Computed values

When the gas-phase reaction GeF2(OH)2 → GeF(OH)2 + F is calculated with CCSD(T)//PBE0-D3(BJ), the bond dissociation enthalpy at 298 K is 537.3 kJ/mol. We ran r²SCAN-D4//PBE0-D3(BJ) on the gas-phase reaction ZnH(CF3) → Zn(CF3) + H and found that its bond dissociation enthalpy at 298 K is 320.2 kJ/mol. When the gas-phase reaction Te(tBu)2 → Te(tBu) + tBu is calculated with CCSD(T)//PBE0-D3(BJ) (remark: spin-orbit coupling is treated only roughly), the bond dissociation enthalpy at 298 K is 201.4 kJ/mol. When the gas-phase reaction MoCl5I → MoCl5 + I is calculated with r²SCAN-D4//PBE0-D3(BJ), the bond dissociation enthalpy at 298 K is 35.1 kJ/mol. We ran ωB97M(2)//PBE0-D3(BJ) on the gas-phase reaction Ti(MeCp)(NEtMe)3 → Ti(MeCp)(NEtMe)2 + NEtMe (remark: not checked against measurements) and found that its bond dissociation enthalpy at 298 K is 296.2 kJ/mol. We ran ωB97M(2)//PBE0-D3(BJ) on the gas-phase reaction GeCl2(SMe2) → GeCl2 + Me2S (remark: not checked against measurements) and found that its bond dissociation enthalpy at 298 K is 76.1 kJ/mol. We ran CCSD(T)//PBE0-D3(BJ) on the gas-phase reaction PbF3 → PbF2 + F and found that its bond dissociation enthalpy at 298 K is 122.4 kJ/mol. When the gas-phase reaction Rh(MeCp)(cod) → Rh(MeCp) + cod (cod: 1,5-cyclooctadiene) is calculated with CCSD(T)//PBE0-D3(BJ) (remark: not checked against measurements), the bond dissociation enthalpy at 298 K is 393.5 kJ/mol. We ran PBE0-D3(BJ) on the gas-phase reaction SnCl4(AsH3) → SnCl4 + AsH3 (remark: not checked against measurements; a ligand is only loosely held) and found that its bond dissociation enthalpy at 298 K is 9.0 kJ/mol and its reaction entropy at 298 K and 1 bar is 106 J/(mol K). When the gas-phase reaction MnCl2 → MnCl + Cl is calculated with ωB97M-V//PBE0-D3(BJ), the bond dissociation enthalpy at 298 K is 447.6 kJ/mol, the Gibbs energy of reaction at 298 K and 1 bar is 410 kJ/mol, the Gibbs energy of reaction at 500 K and 1 bar is 382 kJ/mol and the Gibbs energy of reaction at 700 K and 1 bar is 355 kJ/mol. We ran CCSD(T)//PBE0-D3(BJ) on the gas-phase reaction ZnCl(OMe) → Zn(OMe) + Cl and found that its bond dissociation enthalpy at 298 K is 437.8 kJ/mol. We ran ωB97M-V//PBE0-D3(BJ) on the gas-phase reaction CuCp(C2Me2) → CuCp + butyne (C2Me2: 2-butyne, butyne: 2-butyne) (remark: this method missed its lab check; unsure, as CCSD(T) disagrees) and found that its bond dissociation enthalpy at 298 K is 152.1 kJ/mol, its Gibbs energy of reaction at 298 K and 1 bar is 113 kJ/mol, its Gibbs energy of reaction at 500 K and 1 bar is 84 kJ/mol and its Gibbs energy of reaction at 700 K and 1 bar is 56 kJ/mol. When the gas-phase reaction Ta(NtBu)Me3 → Ta(NtBu)Me2 + Me is calculated with ωB97M(2)//PBE0-D3(BJ), the bond dissociation enthalpy at 298 K is 343.2 kJ/mol. When the gas-phase reaction SiCl4(CO) → SiCl4 + CO is calculated with PBE0-D3(BJ) (remark: not checked against measurements; a ligand is only loosely held), the bond dissociation enthalpy at 298 K is 2.4 kJ/mol and the reaction entropy at 298 K and 1 bar is 82 J/(mol K). When the gas-phase reaction XeF2 → XeF + F is calculated with PBE0-D3(BJ) (remark: not checked against measurements), the bond dissociation enthalpy at 298 K is 230.0 kJ/mol and the reaction entropy at 298 K and 1 bar is 151 J/(mol K). When the gas-phase reaction IrCp(CO)(PH3) → IrCp(PH3) + CO is calculated with r²SCAN-D4//PBE0-D3(BJ) (remark: not checked against measurements; a species has a lower, rearranged form), the bond dissociation enthalpy at 298 K is 311.1 kJ/mol. We ran CCSD(T)//PBE0-D3(BJ) on the gas-phase reaction Hf(NMe2)(OiPr)3 → Hf(NMe2)(OiPr)2 + OiPr (remark: not checked against measurements) and found that its bond dissociation enthalpy at 298 K is 509.4 kJ/mol. We ran ωB97M(2)//PBE0-D3(BJ) on the gas-phase reaction ScCl2(NHtBu) → ScCl2 + NHtBu (remark: not checked against measurements) and found that its bond dissociation enthalpy at 298 K is 406.8 kJ/mol. We ran ωB97M-V//PBE0-D3(BJ) on the gas-phase reaction TaCl4(OMe) → TaCl3(OMe) + Cl and found that its bond dissociation enthalpy at 298 K is 370.6 kJ/mol, its Gibbs energy of reaction at 298 K and 1 bar is 327 kJ/mol, its Gibbs energy of reaction at 500 K and 1 bar is 297 kJ/mol and its Gibbs energy of reaction at 700 K and 1 bar is 268 kJ/mol. When the gas-phase reaction Hf(OtBu)4 → Hf(OtBu)3 + OtBu is calculated with ωB97M-V//PBE0-D3(BJ) (remark: not checked against measurements), the bond dissociation enthalpy at 298 K is 503.2 kJ/mol, the Gibbs energy of reaction at 298 K and 1 bar is 448 kJ/mol, the Gibbs energy of reaction at 500 K and 1 bar is 407 kJ/mol and the Gibbs energy of reaction at 700 K and 1 bar is 366 kJ/mol. We ran ωB97M-V//PBE0-D3(BJ) on the gas-phase reaction GaCl2(Me-amd) → GaCl(Me-amd) + Cl (Me-amd: N,N'-dimethylacetamidinato) (remark: not checked against measurements) and found that its bond dissociation enthalpy at 298 K is 439.4 kJ/mol, its Gibbs energy of reaction at 298 K and 1 bar is 399 kJ/mol, its Gibbs energy of reaction at 500 K and 1 bar is 371 kJ/mol and its Gibbs energy of reaction at 700 K and 1 bar is 343 kJ/mol. When the gas-phase reaction WCl5(PMe3) → WCl5 + PMe3 is calculated with ωB97M(2)//PBE0-D3(BJ) (remark: this method missed its lab check; spin-orbit coupling is treated only roughly), the bond dissociation enthalpy at 298 K is 151.1 kJ/mol. When the gas-phase reaction In(OAc) → In + OAc is calculated with PBE0-D3(BJ) (remark: not checked against measurements; spin-orbit coupling is treated only roughly), the bond dissociation enthalpy at 298 K is 404.4 kJ/mol and the reaction entropy at 298 K and 1 bar is 122 J/(mol K). We ran PBE0-D3(BJ) on the gas-phase reaction SbH2(OiPr) → SbH2 + OiPr (remark: not checked against measurements) and found that its bond dissociation enthalpy at 298 K is 258.9 kJ/mol and its reaction entropy at 298 K and 1 bar is 164 J/(mol K).